DFT results

With r2SCAN, we obtain for Ti2MoSn in P4/mmm a plasma frequency of 3.34 eV, a rms Fermi velocity of 3.60 ×10⁵ m/s, a resistivity times mean free path of 17.6 ×10⁻¹⁶ Ω m², a lowest plasma frequency of 3.17 eV, a highest plasma frequency of 3.65 eV and a resistivity times mean free path along best axis of 14.2 ×10⁻¹⁶ Ω m².
With r2SCAN, we obtain for Ag4BiSb in F-43m, #216 an electrons per atom (filled shells, Ag 4d) of 9.9, a band centre from the Fermi level (filled shells, Ag 4d) of -4.76 eV, an electrons per atom (filled shells, Bi 6s) of 2.0, a band centre from the Fermi level (filled shells, Bi 6s) of -10.98 eV, an electrons per atom (filled shells, Bi 6p) of 3.3 and a band centre from the Fermi level (filled shells, Bi 6p) of -3.21 eV.
With r2SCAN, we obtain for Zr2Au4Zn3 in C2/m, #12 a unscreened plasma energy of free electrons of 3.92 eV, a least unscreened plasma energy over polarisations of 3.30 eV, a lowest plasmon of 12.59 eV, a plasmonic quality −ε1/ε2 at 633 nm of 0.02, a sunlight absorbed by an opaque piece of 43 % and a daylight through a 10 nm film of 23 %.
With r2SCAN, we obtain for NaTaS6 in Cc a quadrupole coupling size (Ta) of 760 MHz and a highest NQR line (Ta) of 157 MHz.
Calculations on TlBaNpS4 in I4mm, #107 with r2SCAN+rVV10 yield a largest spin moment within a sphere of 2.23 μB.
With r2SCAN+rVV10, we obtain for C8H22CeCl3O3 in P-1, #2 a magnetisation of 0.031 T.
Calculations on Ni2Ge3S3 in R-3, #148 with r2SCAN yield a mean Bader basin volume (Ni) of 11.9 Å³, a mean Bader basin volume (Ge) of 16.7 Å³ and a mean Bader basin volume (S) of 20.6 Å³.
With r2SCAN+rVV10, we obtain for LiTeO2Br in P2_1/m, #11 an electrons per atom (filled shells, Te 5s) of 1.5, a band centre from the valence band top (filled shells, Te 5s) of -9.14 eV, an electrons per atom (filled shells, Te 5p) of 1.9, a band centre from the valence band top (filled shells, Te 5p) of -5.06 eV, an electrons per atom (filled shells, Br 4p) of 5.5 and a band centre from the valence band top (filled shells, Br 4p) of -1.55 eV.
With r2SCAN+rVV10, we obtain for CsThS3 in C2/m, #12 a formation energy of -1.83 eV/atom.
Calculations on Cs2Th(AsO4)2 in I4_1/amd, #141 with r2SCAN yield a quadrupole coupling size (Th) of 547 MHz, a highest NQR line (Th) of 164 MHz, a field gradient Vzz (As) of 1.89 ×10²¹ V/m², a field gradient's asymmetry (As) of 0.97, a quadrupole coupling size (As) of 14.2 MHz and a highest NQR line (As) of 8.13 MHz.
With r2SCAN, we obtain for Mg8Pt in I4/mmm (remark: metallic, and in good metals electrons carry most of the heat) a bulk over shear modulus of 2.27, a longitudinal sound speed of 4.74 km/s, a transverse sound speed of 2.49 km/s, a mean sound speed of 2.79 km/s, a Debye temperature of 305 K and a minimum lattice thermal conductivity of 0.73 W/(m K).
Calculations on HfVRh6 in P4/mmm, #123 with r2SCAN yield a quadrupole coupling size (V) of 0.564 MHz and a highest NQR line (V) of 0.121 MHz.